{"compound": "hydroxylated β-Ga2O3(010), with 5.8 terminal OH and 5.8 bridging OH per nm²", "system": "etch step HCl(g) → Cl (on 1 Ga) + H (on 1 OH) (HCl splitting its H-Cl bond, starting over Ga and O), 1.37 nm² surface cell", "method": "HSE06-D3(BJ)//r2SCAN+rVV10", "remark": "not checked against measurements", "adsorption energy before reaction (negative if bound) [eV]": -0.30, "reaction energy (from the separated reactants to the product) [eV]": -1.08, "energy of the same dissociation (from the separated reactants to its lowest product found, which may be bonded otherwise than in the equation) [eV]": -1.30}
{"compound": "Si(100)-(2×1), with one H on each dimer atom", "system": "reaction Si-H* + SiH3(NSi2H6) → Si-SiH3* + disilazane (ligand exchange on a hydrogen-ended surface), 1.18 nm² cell", "method": "r2SCAN+rVV10", "remark": "not checked against measurements", "adsorption energy before reaction (negative if bound) [eV]": -0.44, "reaction energy (from the separated reactants to the separated products) [eV]": 0.24, "reaction energy (from the separated reactants to the adsorbed products, before desorption) [eV]": -0.05, "desorption energy of the gaseous product [eV]": 0.29}
{"compound": "OH-terminated α-cristobalite SiO2(101), 4.9 single SiOH/nm²", "system": "reaction O-H* + HfCp2Cl2 → O-Hf(C5H5)2Cl* + HCl (first ligand exchange), 1.63 nm² surface cell", "method": "r2SCAN+rVV10", "remark": "not checked against measurements", "adsorption energy before reaction (negative if bound) [eV]": -0.89, "reaction energy (from the separated reactants to the separated products) [eV]": -0.25, "reaction energy (from the separated reactants to the separated products, at the best site found) [eV]": -0.51, "reaction energy (from the separated reactants to the adsorbed products, before desorption) [eV]": -0.75, "desorption energy of the gaseous product [eV]": 0.51}
{"compound": "otherwise H-covered 4H-SiC(0001)", "system": "reaction SiHCl3(g) → SiCl3* + H* (dissociative adsorption) at two neighbouring top atoms (bare Si and bare Si), 0.98 nm² surface cell", "method": "r2SCAN+rVV10", "remark": "not checked against measurements; its electronic state is in doubt", "adsorption energy before reaction (negative if bound) [eV]": -0.30, "reaction energy (from the separated reactants to the product) [eV]": -2.65}
{"compound": "β-Si3N4 (0001) surface with NH2 and NH densities of 6.0 and 6.0 nm⁻², respectively", "system": "reaction N-H* + Ru(EtCp)(dmpd) → N-Ru(EtCp)* + Hdmpd (first ligand exchange; dmpd = 2,4-dimethylpentadienyl), 1.50 nm² surface cell", "method": "rev-vdW-DF2//r2SCAN+rVV10", "remark": "not checked against measurements", "adsorption energy before reaction (negative if bound) [eV]": -0.62, "reaction energy (from the separated reactants to the separated products) [eV]": 1.27, "reaction energy (from the separated reactants to the separated products, at the best site found) [eV]": 1.15, "reaction energy (from the separated reactants to the adsorbed products, before desorption) [eV]": 0.76, "desorption energy of the gaseous product [eV]": 0.51}
{"compound": "(100) face of β-ZrF4", "system": "ligand transfer F* + HCl → Cl* + HF, which hands Cl to a top Zr atom (originally bonded to 6 F), 1.54 nm² surface cell", "method": "RPBE//r2SCAN+rVV10", "remark": "not checked against measurements", "adsorption energy before reaction (negative if bound) [eV]": 0.20, "reaction energy (from the separated reactants to the separated products) [eV]": 0.39, "reaction energy (from the separated reactants to the adsorbed products, before desorption) [eV]": 0.45, "desorption energy of the gaseous product [eV]": -0.06}
{"compound": "bare a-HfO2", "system": "etch step CF3I(g) → CF3 (on 1 Hf and 1 O) + I (on 1 Hf) (CF3I breaking its C-I bond), 1.19 nm² surface cell", "method": "rev-vdW-DF2//r2SCAN+rVV10", "remark": "not checked against measurements; one patch of a glass that a learned potential made", "adsorption energy before reaction (negative if bound) [eV]": -0.77, "reaction energy (from the separated reactants to the product) [eV]": -1.72}
{"compound": "otherwise H-covered Si(001)-2×1", "system": "reaction NH3(g) → NH2* + H* (dissociative adsorption) at the two atoms of one dimer (bare Ge and bare Ge), 2.36 nm² cell", "method": "ωB97M-V//r2SCAN+rVV10 with a CCSD(T) cluster correction", "remark": "not checked against measurements", "adsorption energy before reaction (negative if bound) [eV]": -1.14, "reaction energy (from the separated reactants to the product) [eV]": -1.28}
{"compound": "otherwise H-covered GaN(0001)", "system": "reaction GaCl(g) + NH2* → NH(GaHCl)* (insertion in a surface bond) at a surface Ga atom, H on three top atoms in four, a neighbouring Ga bears H, 1.05 nm² cell", "method": "rev-vdW-DF2//r2SCAN+rVV10", "remark": "not checked against measurements; the surface rearranged as it relaxed", "adsorption energy before reaction (negative if bound) [eV]": -1.68, "reaction energy (from the separated reactants to the product) [eV]": -0.45}
{"compound": "clean Si0.75Ge0.25(001)-2×1, strained to the lattice of Si (−1.0%)", "system": "reaction PH3(g) → PH2* + H* (dissociative adsorption) at the two atoms of one dimer (bare Ge and bare Ge), 2.36 nm² cell", "method": "r2SCAN+rVV10", "remark": "not checked against measurements; one random arrangement of the alloy; the adsorbed state is at another site", "adsorption energy before reaction (negative if bound) [eV]": -1.28}
{"compound": "hydroxylated anatase TiO2(001), with 4.7 terminal OH per nm²", "system": "etch step HCl(g) → Cl (on 1 Ti) + H (on 1 O) (HCl splitting its H-Cl bond, starting over Ti and O), 1.28 nm² cell", "method": "rev-vdW-DF2//r2SCAN+rVV10", "remark": "not checked against measurements", "adsorption energy before reaction (negative if bound) [eV]": -0.23, "reaction energy (from the separated reactants to the product) [eV]": -0.30}
{"compound": "otherwise H-covered Ge(001)-2×1", "system": "reaction C2H4(g) → C2H4* (addition to dangling bonds; one C atom bonds to each site) at the two atoms of one dimer (bare Ge and bare Ge), 2.56 nm² cell", "method": "HSE06-D3(BJ)//r2SCAN+rVV10", "remark": "not checked against measurements", "adsorption energy before reaction (negative if bound) [eV]": -0.69, "reaction energy (from the separated reactants to the product) [eV]": -1.59}